Crystal  Symmetry  Case  Method  Remark  Result
Y3Sb2Te  P-3m1, no. 164  -  HSE06  without LO-TO splitting  highest zone-center phonon 179 cm-1
AlGa4InN6  Pmm2, no. 25  -  r²SCAN  -  computed smallest direct gap 1.729 eV
Co6NiGe  P-6m2, no. 187  -  LDA  -  density of states within about 0.2 eV of the Fermi level 1.308 states/eV per atom; spin polarisation near the Fermi level -62.47 %; largest spin moment on one atom 1.331 μB
Ta8N  P42/mnm  -  PET-OMat-S (machine-learned potential)  -  elastic constant C44 74.59 GPa; Poisson's ratio (Hill average) 0.351; longitudinal speed of sound in a polycrystal 4.325 km/s; transverse speed of sound in a polycrystal 2.073 km/s; elastic Debye temperature 270.8 K
SnMgAs2O8  C2/m, no. 12  -  MACE-MPA-0+D3(BJ) (machine-learned potential)  without LO-TO splitting  highest zone-center phonon 911 cm-1
Bi2In  P6/mmm, no. 191  +1.6% uniaxial strain parallel to [1-100]  PBEsol  doubtful  energy relative to the unstrained cell 0.196 meV/atom
ZnCd2Se2Te  I-4m2, no. 119  -  MS-B86bl  doubtful: it includes the strain energy of another functional's geometry  formation energy -0.51 eV/atom
Pb2In2S3Po2  P-3m1  +1.6% biaxial strain in the (0001) plane  BEEF-vdW  -  volume 30.9 Å³/atom
CuPt4CoRu2  P4/mmm, no. 123  (001) biaxial strain, ε = -0.5%  PBEsol  -  mean in-plane stress, positive in tension -2.039 GPa
BaPbBi2  Cmcm  -  LDA  -  density of states within about 0.2 eV of the Fermi level 0.414 states/eV per atom
Ru2ZrN  P4/nmm, no. 129  cell parameters taken from ZrNb2N  HSE12s  -  density of states within about 0.2 eV of the Fermi level 0.407 states/eV per atom; spin polarisation near the Fermi level -56.96 %; largest spin moment on one atom 1.273 μB
Nb2Mg3O8  C2/m, no. 12  -2% uniaxial strain parallel to [100]  r²SCAN  -  longest distance from Mg to its first shell of neighbours 2.099 Å; mean transverse strain 0.824 %
CoNbW6Ta2  Amm2, no. 38  -  LDA  -  magnetic moment 0.17 μB/atom
CoFe3Si4  R3, no. 146  -  r²SCAN  -  magnetic moment 0.40 μB/atom
Cu3Co3Fe2  P-4m2, no. 115  +2% uniaxial strain parallel to [110]  PBEsol  -  lattice constant a 3.597 Å; lattice constant c 6.825 Å; density 9.010 g/cm³; mean distance to the nearest neighbour 2.462 Å; shortest distance from Fe to its first shell of neighbours 2.447 Å; longest distance from Fe to its first shell of neighbours 2.565 Å
Cu2AuBa  R-3m, no. 166  -  HSE06  -  elastic constant C13 19.17 GPa; elastic constant C33 69.74 GPa; elastic constant C44 8.74 GPa; Poisson's ratio (Hill average) 0.367; longitudinal speed of sound in a polycrystal 2.953 km/s; transverse speed of sound in a polycrystal 1.354 km/s
Cu5Ge  R32, no. 155  +0.75% uniaxial strain parallel to [11-20]  PET-OMat-S (machine-learned potential)  -  energy relative to the unstrained cell 0.167 meV/atom; uniaxial stress, positive in tension 0.623 GPa
In2Au2Pd3  C2/m, no. 12  -  BEEF-vdW  -  computed band gap 0.00 eV
SiC2N4  Pn-3m  +3% biaxial strain in the (001) plane  WC  -  computed band gap 3.94 eV
Pd3AuY2  P4mm, no. 99  +0.5% uniaxial strain parallel to [100]  r2SCAN+SOC  doubtful  density of states within about 0.2 eV of the Fermi level 0.395 states/eV per atom
NiZrAs  Cmcm, no. 63  -  r2SCAN+D3(BJ)  -  volume 16.6 Å³/atom
Zn3Se2Te  I-4m2, no. 119  +2% uniaxial strain parallel to [100]  r²SCAN  -  electron effective mass 0.12 m_e
magnesium tetraboride  Pnma, no. 62  (100) biaxial strain, ε = -1.2%  HSE06  -  electron effective mass 0.44 m_e
Pd3Ni3Ta2Mg4  P4/mmm, no. 123  cell parameters taken from Mg4Ta2Pd3Pt3  HSE06  -  density of states within about 0.4 eV of the Fermi level 0.426 states/eV per atom